Computed values

With r2SCAN+rVV10, we obtain for a Mo substitutional on Ru in B2 RuAl (1 in 16) a D(E) averaged from about 0.4 eV below to about 0.4 eV above EF of 0.600 states/eV per atom. Calculations on a Sn substitutional on As in monoclinic Sc3As2Se (#12) (1 in 10) with HSE06 yield a D(E) averaged from about 0.4 eV below to about 0.4 eV above EF of 0.232 states/eV per atom. With r2SCAN+D3(BJ), we obtain for AuSb4Te7 (P-3m1) a D(E) averaged from about 0.4 eV below to about 0.4 eV above EF of 0.307 states/eV per atom. Calculations on orthorhombic V2TiMoO8 (#35) with r2SCAN yield a D(E) averaged from about 0.4 eV below to about 0.4 eV above EF of 0.335 states/eV per atom, a spin polarisation near the Fermi level of 94.41 % and a largest local magnetic moment (spin contribution) of 1.318 μ_B. With MVS, we obtain for a neutral Y-site vacancy (next to 2 As, 1 Sb and 3 Se) in monoclinic Y4SbAsSe2 (#10) (32-atom cell) a D(E) averaged from about 0.4 eV below to about 0.4 eV above EF of 0.273 states/eV per atom. Calculations on a neutral Al-site vacancy (next to 3 Ag and 9 Al) in rhombohedral TiAgAl3 (#160) (35-atom cell) with r2SCAN yield a D(E) averaged from about 0.4 eV below to about 0.4 eV above EF of 0.570 states/eV per atom. Calculations on a neutral Sr-site vacancy (13-fold site) in monoclinic Sr6AgIn (#12) (32-atom cell) with r2SCAN yield a D(E) averaged from about 0.4 eV below to about 0.4 eV above EF of 0.964 states/eV per atom. With optB88-vdW, we obtain for neutral interstitial Sc in trigonal ScPdSi (#157) (27-atom cell) a D(E) averaged from about 0.4 eV below to about 0.4 eV above EF of 0.466 states/eV per atom. With r2SCAN+SOC, we obtain for a Pt substitutional on Pd in tetragonal PdTl2 (#140) (1 in 8) a D(E) averaged from about 0.4 eV below to about 0.4 eV above EF of 0.411 states/eV per atom. With r2SCAN, we obtain for a Ru substitutional on Rh in tetragonal TaRhNiCu (#119) (12.5% Ru) a D(E) averaged from about 0.4 eV below to about 0.4 eV above EF of 0.451 states/eV per atom. Calculations on neutral O in an interstitial position in rhombohedral Sr3Ni3Ga4 (#160) (30-atom cell) with SCAN+rVV10 (remark: doubtful: the average over energy may be far from the value at the Fermi level itself, and can even change the other way) yield a D(E) averaged from about 0.4 eV below to about 0.4 eV above EF of 0.456 states/eV per atom. Calculations on a neutral Pt-site vacancy (site 2 of 4) in trigonal ordered PtS1.5Se0.25Te0.25 (#156) (36-atom cell) with rev-vdW-DF2 yield a D(E) averaged from about 0.4 eV below to about 0.4 eV above EF of 0.321 states/eV per atom. Calculations on neutral H in an interstitial position in monoclinic Ti8AlC4 (#12) (26-atom cell) with PBEsol (remark: doubtful: it relaxed to a cell whose proportions differ from the given one's by over 8%) yield a D(E) averaged from about 0.4 eV below to about 0.4 eV above EF of 0.560 states/eV per atom. Calculations on orthorhombic Pd13Au3 (#38) with PBEsol yield a D(E) averaged from about 0.4 eV below to about 0.4 eV above EF of 1.529 states/eV per atom. Calculations on a neutral Ta-site vacancy (site 3 of 3) in monoclinic Ta6Nb2CN3 (#10) (24-atom cell) with HSE06 yield a D(E) averaged from about 0.4 eV below to about 0.4 eV above EF of 0.332 states/eV per atom. With PBEsol, we obtain for tetragonal La2Pd3Pt9Sb2 (#139) a D(E) averaged from about 0.4 eV below to about 0.4 eV above EF of 0.369 states/eV per atom and an energy of mixing ΔE_mix (reference states: LaPd6Sb and LaPt6Sb, both in space group P4/mmm) of -22.42 meV per atom. With HSEsol, we obtain for a Ga substitutional on Al (site 1 of 2) in tetragonal Ni4ZnAl3 (#123) (1 in 12) a D(E) averaged from about 0.4 eV below to about 0.4 eV above EF of 0.317 states/eV per atom. With r2SCAN+rVV10, we obtain for tetragonal VCoPtPd (#119) (remark: doubtful) a D(E) averaged from about 0.4 eV below to about 0.4 eV above EF of 0.666 states/eV per atom, a spin polarisation near the Fermi level of -53.48 % and a largest local magnetic moment (spin contribution) of 1.856 μ_B. With SOGGA, we obtain for a Mn substitutional on Fe in orthorhombic Fe2CoPt3Ni2 (#47) (1 in 8) a D(E) averaged from about 0.4 eV below to about 0.4 eV above EF of 0.818 states/eV per atom, a spin polarisation near the Fermi level of -30.66 %, a total spin magnetic moment of the cell of 41.98 μ_B and a largest local magnetic moment (spin contribution) of 3.480 μ_B. With PBEsol, we obtain for Cd substituting for Ga in BaMnGa2Ge (P2/m) (1 in 12) a D(E) averaged from about 0.4 eV below to about 0.4 eV above EF of 0.390 states/eV per atom. With optB86b-vdW, we obtain for a neutral Si-site vacancy (site 6 of 11) in monoclinic Ge4Si11C (#6) (32-atom cell) a D(E) averaged from about 0.4 eV below to about 0.4 eV above EF of 0.148 states/eV per atom. Calculations on a neutral vanadium-site vacancy in cubic VOs (#221) (32-atom cell) with SCAN+rVV10 yield a D(E) averaged from about 0.4 eV below to about 0.4 eV above EF of 0.990 states/eV per atom. Calculations on a neutral Hf vacancy in Hf2MnCo3 (R-3m) (24-atom cell) with PBEsol yield a D(E) averaged from about 0.4 eV below to about 0.4 eV above EF of 1.147 states/eV per atom, a spin polarisation near the Fermi level of 4.08 %, a total spin magnetic moment of the cell of 9.805 μ_B and a largest local magnetic moment (spin contribution) of 2.075 μ_B. Calculations on tetragonal Nb2TiGe2 (#127) with PBEsol yield a D(E) averaged from about 0.4 eV below to about 0.4 eV above EF of 0.427 states/eV per atom. With PBEsol, we obtain for a Sc substitutional on Ta in C14 TaCo2 (1 in 12) a D(E) averaged from about 0.4 eV below to about 0.4 eV above EF of 1.363 states/eV per atom, a spin polarisation near the Fermi level of -7.09 %, a total spin magnetic moment of the cell of 7.245 μ_B and a largest local magnetic moment (spin contribution) of 0.467 μ_B. With HSE03, we obtain for a neutral O-site vacancy in tetragonal La4Cu2O (#139) (35-atom cell) a D(E) averaged from about 0.4 eV below to about 0.4 eV above EF of 0.774 states/eV per atom. With HSE06, we obtain for orthorhombic Ta6W5Mo (#71) a D(E) averaged from about 0.4 eV below to about 0.4 eV above EF of 0.650 states/eV per atom. Calculations on a neutral Y vacancy (8-fold site) in Y3RhZn2 (P4/mmm) (24-atom cell) with r2SCAN yield a D(E) averaged from about 0.4 eV below to about 0.4 eV above EF of 0.653 states/eV per atom. With r2SCAN, we obtain for neutral Au on the Al site in triclinic YAu8Al4 (#2) (26-atom cell) a D(E) averaged from about 0.4 eV below to about 0.4 eV above EF of 0.335 states/eV per atom. Calculations on a neutral Zn vacancy in SrCa2Zn2Ga2 (R-3m) (28-atom cell) with PBEsol yield a D(E) averaged from about 0.4 eV below to about 0.4 eV above EF of 0.491 states/eV per atom. Calculations on a neutral Y-site vacancy in orthorhombic YHfNi2Al4 (#38) (32-atom cell) with HSE06 yield a D(E) averaged from about 0.4 eV below to about 0.4 eV above EF of 0.340 states/eV per atom. Calculations on neutral N in an interstitial position in hexagonal Pt3Ag (#187) (36-atom cell) with HSE06 yield a D(E) averaged from about 0.4 eV below to about 0.4 eV above EF of 0.660 states/eV per atom.